Simulation summary

We ran r2SCAN+rVV10 with HSE06 band edges on barium-site neodymium (Nd_Ba) in BaB2Se4 (space group Cc) (in the growth that favours it most) and found that its ΔH_f (E_F = E_VBM + E_g/2) is 1.68 eV.
We ran r2SCAN with HSE06 band edges on zinc-site lanthanum (La_Zn) in indium gallium zinc oxide (ZnInGaO4) (space group R3m) (in the growth that favours it most) (remark: further charges may be stable) and found that its ΔH_f (E_F = E_VBM + E_g/2) is 0.24 eV.
When magnesium-site lithium (Li_Mg) in Bi2Mg4O9 (space group P-3c1) (site 4d at 1/3 2/3 0.31, in equilibrium with the phases into which the crystal would decompose) is calculated with r2SCAN with HSE06 band edges, the ΔH_f (E_F = E_VBM + E_g/2) is 1.36 eV.
We ran r2SCAN with HSE06 band edges on bismuth-site europium (Eu_Bi) in Sr2Bi2O2S3 (space group C2/m) (in the growth that favours it most) and found that its ΔH_f (E_F = E_VBM + E_g/2) is 0.60 eV.